DFT results

HSE06 ΔSCF on r²SCAN geometries gives an In atom (with a share of the trapped electrons; neighbours O at 2.09, 2.18, 2.28 and 2.44 Å; nearest metal Zn at 2.54 Å; 4.86 Å from the defect) at an O vacancy holding one H (charge -1; as H on metal; the missing O was bonded to 1 Ga and 3 Zn; nearest metals Zn at 1.8 Å, Zn at 1.9 Å, Zn at 2.0 Å, Ga at 3.0 Å and In at 3.3 Å) in non-crystalline InGaZnO4 (remark: not checked against measurements; a learned potential made the glass; it may ionize in a larger cell; metals trap two of the electrons, and in HSE06 such forms are almost never as stable as charge +1; without the cell's charged background, about 0.2 eV higher per unit of positive charge) an In 3d chemical shift in binding energy, referenced to the average of all In sites in the defect-free film of -0.90 eV.